First-principles data

crystal; symmetry; case; theory; remark; classical electron capture barrier at charge -1 from the configuration coordinate diagram [eV]; Marcus barrier height for electron trapping at the defect with charge -1 [eV]
monoclinic HfO2; P21/c; interstitial C, net spin 1 μB at charge -1 and 0 μB at charge -2, in a metastable form at charge -1; HSE06 hybrid DFT; "one charge is never the lowest (negative U); such barriers missed their lab check, and real ones can be far lower"; 0.32; 0.30